First-principles data

formula	space group	system	theory	remark	result
H* on Rh(111) with 7.6 pre-adsorbed H* per nm²	-	1.57 nm² cell	RPBE//rev-vdW-DF2	the same calculation in rev-vdW-DF2 missed its lab check on clean surfaces; the clean surface's cell may differ in width	ΔE_ads relative to the clean surface (positive = weaker adsorption) 0.04 eV
zero-bias MIM junction of FE Hf₀.₅Zr₀.₅O₂(001) (Pca2_1) with W(110) on both sides	-	8 cation planes thick, ordered alloy, bcc W strained to fit the film, single domain, polarization counted from cubic fluorite, with Si in place of all the outermost cations at its top interface, polarized toward the top interface, planes counted from the interface that the polarization points away from	r2SCAN+rVV10	not checked against measurements	average cation Bader charge in cation layer 1 2.43 e; average cation Bader charge in cation layer 2 2.67 e; average cation Bader charge in cation layer 3 2.67 e; average cation Bader charge in cation layer 4 2.67 e; average cation Bader charge in cation layer 5 2.67 e; average cation Bader charge in cation layer 6 2.67 e
tungsten	Im3̄m, cubic	Co_{W} center	r²SCAN	not checked against measurements	solution energy of Co relative to bulk Co 0.95 eV
isolated slab with 8 metal-atom layers built from bulk ferroelectric Pca21 HfO₂ in the (011) orientation	-	polar axis c, with 3 H2O taken up on each face and 1 × (H⁺ taken off on the positive face and H⁺ added on the negative face) per 37 Å² cell	r2SCAN+rVV10	not checked against measurements; rough, as the bare film leaves this phase	cumulative H₂O adsorption energy per cell on the initially bare film (negative if energetically favoured) -8.761 eV
P6₃mc phase of ZnO with 2.08% of its oxygen atoms replaced by hydrogen (8.8×10²⁰ cm⁻³)	-	periodic array of neutral dopants, at the undoped r2SCAN lattice, site symmetry 3m, no spin-orbit coupling	r²SCAN	not checked against measurements; another form is close in energy, and other methods may prefer it	EF − E_CBM 0.900 eV
Si(111) slab with a single H atom adsorbed on every top-layer atom	-	band of the Si-H stretch of SiH bonded to three Si (one mode per cell) at the reacting site before the step Si-H* + HfCl4 → Si-HfCl3* + HCl, 1.2 nm² cell	r2SCAN+rVV10	-	harmonic vibrational frequency 2143 cm^-1; anharmonic wavenumber ν̃_anh (Morse approximation) 2062 cm^-1; harmonic band position after H → D exchange 1541 cm^-1
gaseous NBr	-	name: nitrogen monobromide	binary-encounter-Bethe (BEB) theory on Hartree-Fock orbitals with an ωB97M-V threshold	not checked against measurements; its ionization threshold is unsure	maximum total EI cross section 5.29 Å²; electron impact energy at maximum σ_ion 72 eV
C₂H₄* on Si-terminated IrSi(011) (setting with b < a < c)	-	-	detailed balance with unit sticking on r2SCAN+rVV10//rev-vdW-DF2	the same calculation in rev-vdW-DF2 missed its lab check on binding energies	log10 of the thermal desorption rate constant k_des in s⁻¹ at 200 °C 2.4; log10 of the thermal desorption rate constant k_des in s⁻¹ at 300 °C 5.0; log10 of the thermal desorption rate constant k_des in s⁻¹ at 400 °C 6.7
gaseous StBu	-	name: tert-butanethiyl radical	ωB97M-V//ωB97X-D3(BJ)	-	adiabatic electron affinity (EA_a) 2.04 eV
HfO₂:Mn (6.25 cat%) in the monoclinic P21/c phase with compensating V_O on 3.12% of sites	-	stress-free, one quasi-random Hf30Mn2O62 cell	r2SCAN+rVV10	not checked against measurements	shortest axis of the pseudocubic unit cell 5.106 angstrom; pseudocubic lattice parameter bpc, with apc ≤ bpc ≤ cpc 5.151 angstrom; maximum pseudocubic lattice parameter 5.281 angstrom
clean Cu(111)	-	reaction Hf(NEtMe)4 → C12H31HfN4* + H* (by C-H scission; Hf(NEtMe)4 = tetrakis(ethylmethylamido)hafnium) at a full inhibitor layer of butylphosphonic acid (bound by BuPO3H2 → PC4H10O3* + ½ H2; 5.4 per nm²), 1.48 nm² cell, gas at 10 Pa	transition-state theory on optB88-vdW//r2SCAN+rVV10	not checked against measurements; a surface atom is drawn up, over an unknown barrier; from a constrained structure, not a true saddle; with estimated vibrations	Arrhenius activation energy at 250 °C, relative to the adsorbed state 3.47 eV; log k (base 10, k in s⁻¹) for the surface reaction from the adsorbed state at 250 °C -21.0; lg of the reactive collision probability at the surface at 250 °C -34.6
a free-standing (011) film of 8 cation layers cut from polar orthorhombic (Pca21) ZrO2	-	polar axis c, with 1 × (F⁻ added on the positive face and O replaced by F on the negative face) per 38 Å² cell	r2SCAN+rVV10	not checked against measurements	mean QTAIM charge of the cations in cation plane 1 from the surface at the positive end of the polarization 2.65 e; mean QTAIM charge of the cations in cation plane 2 from the surface at the positive end of the polarization 2.66 e; mean QTAIM charge of the cations in cation plane 3 from the surface at the positive end of the polarization 2.68 e; mean QTAIM charge of the cations in cation plane 4 from the surface at the positive end of the polarization 2.67 e; mean QTAIM charge of the cations in cation plane 5 from the surface at the positive end of the polarization 2.68 e; mean QTAIM charge of the cations in cation plane 6 from the surface at the positive end of the polarization 2.68 e
titanium trialuminide	I4/mmm, tetragonal	Au_{Al} center, the lowest of the inequivalent sites, rich limits set by the pure elements or spontaneous vacancies, ignoring other compounds	r²SCAN	not checked against measurements	dissolution energy of Au from bulk Au (Ti-rich) -0.38 eV; dissolution energy of Au from bulk Au (Al-rich) 0.20 eV
a-InGaZnO (In:Ga:Zn = 5:1:6)	-	O vacancy holding one H (charge 0; as H on metal; the missing O was bonded to 2 In and 2 Zn; nearest metals Zn at 1.9 Å, Zn at 2.1 Å, In at 2.1 Å, In at 2.3 Å and In at 3.7 Å)	r²SCAN	not checked against measurements; a learned potential made the glass; this form is never the stable one in HSE06	root-mean-square width of the entire electron spin resonance spectrum arising from indium, gallium and hydrogen hyperfine interactions 212.5 mT; standard deviation of the full EPR spectrum due to In, Ga and H hyperfine splittings excluding the largest-contributing nucleus 114.4 mT; spin delocalization (participation ratio, fraction of the ~160-atom cell) 0.073
Ti-doped tetragonal HfO₂ (P42/nmc) with 6.25% of the cation sites substituted	-	clamped to the polar phase's (111) plane at +2% biaxial strain, in its own lowest orientation, one quasi-random Hf30Ti2O64 cell	HSE06 on r2SCAN+rVV10 geometries	the same calculation in r2SCAN+rVV10 missed its lab check; the tetragonal cell is distorted, and is tetragonal only on average	energy relative to the polar orthorhombic Pca2_1 film 35.6 meV per formula unit
fluorite-type CoSi2	Fm-3m	Zn on Co's site	GGA-PBEsol	not checked against measurements	defect relaxation volume 7.0 Å3; formation energy sensitivity to equibiaxial tensile strain in the (001) plane, ∂E_form/∂ε -66 meV/%; strain derivative of the defect formation energy under uniaxial tension along [100] -21 meV/%
the gas-phase reaction GeCl3(NEt2) → GeCl3(NHEt) + C2H4	-	-	transition-state theory on ωB97M-V//PBE0-D3(BJ)	not checked against measurements	log10 k∞ (s⁻¹) at 200 °C -20.1; log10 k∞ (s⁻¹) at 300 °C -14.2; log10 k∞ (s⁻¹) at 400 °C -10.1
trigonally bonded (sp²) a-BN	-	one He atom, at one cell's bottleneck, in a ring of 9 B and 9 N atoms, centred 2.19 Å from the nearest atom of the undisturbed glass, closest contact He to N 2.30 Å	r2SCAN on r2SCAN+rVV10 geometries	not checked against measurements; the glass is a bond-switching model	activation energy of permeability (peak of the lowest-barrier path across the glass, gas-phase reference) 0.39 eV; diffusion barrier (highest point on the lowest-barrier path through the glass, relative to the lowest-energy site) 0.37 eV
beta-silicon nitride	P6₃/m, hexagonal	P_{N} center, on the N site with 3 Si neighbours at a mean 1.74 Å, net spin 1 μB at charge +1 and 0 μB at charge 0, in a metastable form at charge +1	r²SCAN	one charge is never the lowest (negative U); this method missed its lab check	trap level Et − Ev (+1/0) 0.29 eV; trap depth Ec − Et (+1/0) 4.70 eV
the reaction CHNH2* → CNH2* + H* on Si/Ti-terminated Ti5Si3(0001)	-	-	optB88-vdW//rev-vdW-DF2	not checked against measurements; the program warned about an electronic state	reaction energy E_rxn, non-interacting separate adsorbates -0.91 eV
gas-phase dissociation InHMe → InMe + H	-	-	ωB97M-V//ωB97X-D3(BJ)	not checked against measurements	energy required to break the bond at T = 0 K 1.41 eV
gaseous Ta(NMe2)4	-	-	ωB97M-V//PBE0-D3(BJ)	-	ground-state spin multiplicity (2S+1) 2
amorphous form of InGaZnO₄	-	In atom (bonded to 4 O; to 5 O without the defect; 2.45 Å from the defect) at an O vacancy holding one H (charge -1; as H on metal; the missing O was bonded to 3 In and 1 Zn; nearest metals In at 2.1 Å, Zn at 2.3 Å, In at 2.5 Å, In at 2.8 Å and Ga at 3.0 Å)	r²SCAN	not checked against measurements; a learned potential made the glass; it may ionize in a larger cell; metals trap two of the electrons, and in HSE06 such forms are almost never as stable as charge +1; includes a lasting rearrangement of the glass; without the cell's charged background, about 0.2 eV higher per unit of positive charge; with the core hole its sign may differ	initial-state chemical shift of the In 1s binding energy from its mean in the defect-free film 0.33 eV; initial-state indium 1s core-electron binding energy minus that of the same atom without the defect 0.32 eV
breakdown of CH₂C(O)CHCO already adsorbed on ruthenium (0001) into CH₂C(CH)O* and CO*	-	-	r2SCAN+rVV10//rev-vdW-DF2	the same calculation in rev-vdW-DF2 missed its lab check	energy barrier for the surface reaction from the adsorbed initial state 0.96 eV